DFT results

With PBEsol, we obtain for Pd2CoCuIn8 [I4/mmm, No. 139] (remark: doubtful) an excess enthalpy over a mechanical mixture of P4/mmm PdCoIn4 and P4/mmm PdCuIn4 of -7.561 meV per atom.